orthorhombic S1 Se6 Zn7 (Imm2) / PBEsol+D3 / electron effective mass 0.11 electron masses